First-principles data

Task: estimate the ωB97M-V/SMD//B3LYP-D4 result for the aqueous cleavage of the Si-O bond of Si(CH3)2-O in the ring Si(CH3)2O(SiH2O)3 (a cluster model of a low-k organosilicate) by acid hydrolysis with H3O⁺ (with 3 extra explicit water molecules and 1 M etchant, via an associative route) (remark: this method missed its lab check; a structure keeps a stray imaginary mode; probably too high, as the hydronium must stay beside the bond).
Answer: Gibbs energy of the intermediate relative to the separated reactants (adduct, 25 °C) 100.0 kJ/mol